First-principles data

Task: estimate the r²SCAN result for TaWN in P3m1, trigonal.
Answer: θ_D from the mean sound velocity 259.7 K

Q: What does GGA-PBEsol give for Cu2RhAg in P3m1?
A: The θ_D from the mean sound velocity is 336.1 K.

Task: estimate the PET-OMAD-S (machine-learned potential) result for InGaAlAs3 in Imm2, orthorhombic.
Answer: θ_D from the mean sound velocity 283.6 K

Task: estimate the GGA-PBEsol result for WRuGe2 in Fm-3m, cubic.
Answer: θ_D from the mean sound velocity 269.5 K

Task: estimate the GGA-PBEsol result for SrMg2Sb2 in P-3m1, trigonal.
Answer: θ_D from the mean sound velocity 268.4 K

Task: estimate the r²SCAN result for ScYAlN3 in P3m1, trigonal.
Answer: θ_D from the mean sound velocity 731.8 K

Q: What does GGA-PBEsol give for ScSe in P63/mmc (on the lattice of ScTe)?
A: The θ_D from the mean sound velocity is 289.0 K.

Task: estimate the GGA-PBEsol result for YScN2 in P-4m2, tetragonal.
Answer: θ_D from the mean sound velocity 386.5 K

Task: estimate the GGA-PBEsol result for Ti2RuMo in P4/mmm, tetragonal.
Answer: θ_D from the mean sound velocity 429.4 K

Q: What does GGA-PBEsol give for RuCoSi2 in P4/mmm, tetragonal?
A: The θ_D from the mean sound velocity is 502.1 K.

Task: estimate the GGA-PBEsol result for WMoCSi in P3m1.
Answer: θ_D from the mean sound velocity 573.3 K

Task: estimate the LDA result for Al3BN2P2 in P-4m2, tetragonal.
Answer: θ_D from the mean sound velocity 819.5 K